When RP-phase Sr<sub>5</sub>Ti<sub>4</sub>O<sub>13</sub> with 1 Pb_Sr per 2 f.u. (stress-free, space group P1, the ideal Ruddlesden-Popper cell's axes a ≤ b) is calculated with PBEsol on r²SCAN+rVV10 geometries (remark: not checked against measurements), the average Born effective charge of Sr along the a axis is 2.51 e, the average Born dynamical charge of Sr along b is 2.52 e, the Born effective charge along c averaged over all Sr ions is 2.61 e, the average Born effective charge of Pb along the a axis is 3.33 e, the average Born dynamical charge of Pb along b is 3.27 e and the Born effective charge along c averaged over all Pb ions is 4.14 e.